{"formula": "Hf on Si's site near the interface of orthorhombic Hf0.5Zr0.5O2(100) on amorphous SiO2", "case": "1.0 Å into the amorphous SiO2 from interface 2, at a site bonded to 5 O", "xc": "HISS", "remark": "one site in one model; involves a charge at which the stack's own anions bond to each other; the same calculation in HSE06 missed its lab check", "trap energy above the o-Hf0.5Zr0.5O2 valence band maximum, +2/0 transition [eV]": 2.25}
{"formula": "O-vacancy defect near the Hf0.5Zr0.5O2(100) (orthorhombic)/Al2O3 (amorphous) interface", "case": "0.8 Å into the orthorhombic Hf0.5Zr0.5O2 from interface 1, at a site bonded to 1 Al + 1 Hf + 1 Zr", "xc": "HSE06", "remark": "one site in one model; this method missed its lab check", "trap energy above the o-Hf0.5Zr0.5O2 valence band maximum, +2/+1 transition [eV]": 4.49, "(+2/+1) CTL below the CBM of orthorhombic Hf0.5Zr0.5O2 [eV]": 1.08, "(+2/+1) charge transition level above the a-Al2O3 VBM [eV]": 4.17, "thermodynamic transition level (+2/+1), energy below the conduction band minimum of amorphous Al2O3 [eV]": 1.26, "trap energy above the o-Hf0.5Zr0.5O2 valence band maximum, +1/0 transition [eV]": 4.63, "(+1/0) CTL below the CBM of orthorhombic Hf0.5Zr0.5O2 [eV]": 0.93}